Computed values

Within HSE, Na2SrPbI6 (space group R3) is found to have a theoretical bandgap of 4.19 eV. YAl<sub>3</sub>N<sub>4</sub> (space group I-42m, tetragonal) was studied in GGA-PBEsol, where its cell volume per atom equals 12.0 Å³ per atom. Within r²SCAN, Ba2IrCu (space group R3m) is found to have a basal-plane ρλ of 61.68 10⁻¹⁶ Ω m² and a ρ<sub>0λ</sub> along c of 33.80 10⁻¹⁶ Ω m². Ba2SH2 (space group P-3m1) (at 4.5 GPa) was studied in r²SCAN+D3(BJ), where its cell volume per atom equals 23.1 Å³ per atom. CaAlLaGa (space group F-43m, cubic) was studied in r²SCAN, where its cell volume per atom equals 26.3 Å³ per atom. Within GGA-PBEsol, NbNi<sub>3</sub> (space group Pm-3n, cubic) is found to have a min. optical phonon freq. at Γ (imag. as negative) of 80.12 cm^-1. Within HSE, In<sub>3</sub>AlP<sub>2</sub>As<sub>2</sub> (space group Amm2, orthorhombic) (under uniaxial strain of +0.5% in the [001] direction) (remark: without LO-TO splitting) is found to have a highest phonon wavenumber at q = 0 (without LO–TO splitting) of 365 cm^-1. Within r²SCAN, TaAu<sub>5</sub> (space group C2/m, monoclinic) (at a pressure of 12 GPa) is found to have a min. optical phonon freq. at Γ (imag. as negative) of 49.42 cm^-1. Within RPA@r²SCAN, RuIrGa2 (space group P4/mmm) is found to have a heat of formation of -0.45 eV/atom. In experiments on unstrained MgTiO3 (geikielite, R-3), the band gap is 3.7 eV. Within HSE, MgTiO3 (space group Pnma) (on the lattice of MgSiO3) is found to have a theoretical bandgap of 4.25 eV. Ti<sub>2</sub>ZnAl (space group I4/mmm, tetragonal) was studied in mBEEF, where its cell volume per atom equals 15.5 Å³ per atom. Within HISS, AgGaCl<sub>3</sub>Br (space group P1, triclinic) (under uniaxial strain of +2% in the [100] direction) is found to have a theoretical minimum vertical band gap of 5.489 eV. Within MACE-MPA-0 (machine-learned potential), HfMo3N4 (space group I4/mmm) is found to have a cell volume per atom of 10.8 Å³ per atom. In<sub>2</sub>Ga<sub>2</sub>PAs<sub>3</sub> (space group R3m, rhombohedral) (under biaxial strain of +3% in the (10-10) plane) was studied in DFT-LDA, where its strain energy equals 16.86 meV per atom and its mean biaxial stress (tension positive) equals 3.619 GPa. Y<sub>2</sub>BiSbSe<sub>6</sub> (space group Pm, monoclinic) was studied in DFT-LDA, where its m<sub>e</sub>* equals 0.59 m_0. GaAl<sub>2</sub>BP<sub>4</sub> (space group P3m1, trigonal) was studied in TPSS, where its theoretical minimum vertical band gap equals 0.880 eV.